With DFT-HSE06, we obtain for CdSiP₂ (I4̄2d, tetragonal) a computed largest gap near EF of 2.015 eV and a computed HOMO-LUMO energy gap ΔEHL of 2.015 eV. As measured, it has a band gap of 2.2 eV (chalcopyrite, 0 K).

Calculations on neutral Zn_Ba in Ba₂ZnWO₆ (Fm3̄m, cubic) (cell size N_atoms = 30) with HSEsol yield a computed largest gap near EF of 3.803 eV and a computed HOMO-LUMO energy gap ΔEHL of 3.803 eV.

Calculations on Fe_Zn in wurtzite ZnSe (P6₃mc, hexagonal) (with 5.56% iron) with DFT-HSE06 (remark: doubtful) yield a computed largest gap near EF of 2.456 eV and a computed HOMO-LUMO energy gap ΔEHL of 2.456 eV. In the lab, undoped ZnSe (wurtzite, P63mc) shows a band gap of 2.8 eV (300 K, direct).

With M08-HX, we obtain for stibioclaudetite (SbAsO3) (P21/c) a computed largest gap near EF of 7.134 eV and a computed HOMO-LUMO energy gap ΔEHL of 7.134 eV.